Simulation summary

Within PET-OMat-S+D3(BJ) (machine-learned potential), a two-dimensional (2D) nanosheet of 3R-MoS2 (4-layer) is found to have a cleaving energy of 0.50 J m⁻².
Within PBE+D3(BJ), a two-dimensional (2D) nanosheet of Sb4S3SeTe2 (Pm) (3-layer) (remark: doubtful) is found to have a cleaving energy of 0.39 J m⁻².
A two-dimensional (2D) nanosheet of TaHfVSe6 (R3) (2-layer) was studied in PBE+D3(BJ), where its cleaving energy equals 0.55 J m⁻².
Within PBE+D3(BJ), a two-dimensional (2D) nanosheet of PtZrSe4 (P2/m) (3-layer) (remark: doubtful: the cells may differ in a second way, such as a distortion that only some of them made, so their differences needn't come from the stated change) is found to have a cleaving energy of 0.19 J m⁻².
Within optB88-vdW, a two-dimensional (2D) nanosheet of AlSb (R-3m) (layer count 1) is found to have a cleaving energy of 0.40 J m⁻².
A two-dimensional (2D) nanosheet of PtS2 (P-3m1) (4-layer) was studied in PBE+D3(BJ), where its cleaving energy equals 0.61 J m⁻².
A two-dimensional (2D) nanosheet of ordered InSe0.5S0.5 (Cm) (layer count 1) was studied in PBE+D3(BJ), where its cleaving energy equals 0.30 J m⁻².
Within PBE+D3(BJ), a two-dimensional (2D) nanosheet of Sn4S4Te3Se (P3m1) (2-layer) is found to have a cleaving energy of 0.41 J m⁻².
Within PBE+D3(BJ), a two-dimensional (2D) nanosheet of ordered W0.5Mo0.5S2 (Pmma) (2-layer) is found to have a cleaving energy of 0.56 J m⁻².
Within CHGNet 0.3.0+D3(BJ) (machine-learned potential), a two-dimensional (2D) nanosheet of CdCl2-type CdBr2 (R-3m) (3-layer) is found to have a cleaving energy of 0.21 J m⁻².
A two-dimensional (2D) nanosheet of ordered In0.5Ga0.5Se (P3m1) (3-layer) was studied in MACE-MPA-0+D3(BJ) (machine-learned potential), where its cleaving energy equals 0.31 J m⁻².
A two-dimensional (2D) nanosheet of GeS2 (P4_2/nmc) (4-layer) was studied in PET-OMAD-S+D3(BJ) (machine-learned potential), where its cleaving energy equals 0.49 J m⁻².